Computed values

## Ba₄Mg₄Bi₂SbAsH₄ (space group Pm)
MS-PBEl results
directionally averaged hole effective mass (harmonic mean): 0.451 m_e
mixing enthalpy with respect to P21/m Ba₂Mg₂BiSbH₂ and P21/m Ba₂Mg₂BiAsH₂: 2.163 meV/atom

## KTlCl2 (space group Fm-3m)
PBEsol results
directionally averaged hole effective mass (harmonic mean): 1.329 m_e
Voigt–Reuss–Hill shear modulus: 12.33 GPa
VRH Young's modulus: 32.02 GPa
elastic tensor component C11: 52.00 GPa
elastic tensor component C12: 13.72 GPa

## Pb₆S₅Se (space group C2/m)
r²SCAN results
remark: doubtful
directionally averaged hole effective mass (harmonic mean): 0.149 m_e

## ordered Mg₀.₄Cd₀.₂Zn₀.₄S (space group I4̄m2)
PBEsol results
directionally averaged hole effective mass (harmonic mean): 0.497 m_e
Voigt–Reuss–Hill shear modulus: 22.55 GPa
VRH Young's modulus: 60.73 GPa
elastic tensor component C11: 104.9 GPa
elastic tensor component C12: 35.11 GPa

## BaAg₂F₁₂ (space group P4̄m2)
r²SCAN+D3(BJ) results
remark: doubtful
directionally averaged hole effective mass (harmonic mean): 3.370 m_e

## ordered ZnAs₁.₂₅P₀.₇₅ (space group P1)
r²SCAN results
directionally averaged hole effective mass (harmonic mean): 0.651 m_e
median photon energy of the optical transitions: 4.343 eV
mixing enthalpy with respect to Pna21 ZnP₂ and Pna21 ZnAs₂: 18.61 meV/atom

## SnGeS2Se2 (space group P222)
MN15-L results
directionally averaged hole effective mass (harmonic mean): 3.382 m_e

## RaS₂ (space group C2/c)
r²SCAN results
remark: doubtful
directionally averaged hole effective mass (harmonic mean): 1.585 m_e